[GGA-PBEsol] Zr at the Σ5 (001) twist grain boundary in fcc Cu, one solute atom per 0.64 nm² (remark: the same calculation in r2SCAN missed its lab check): segregation energy at the most stable site, relative to a substitutional site in bulk Cu (negative = favorable segregation) = -0.80 eV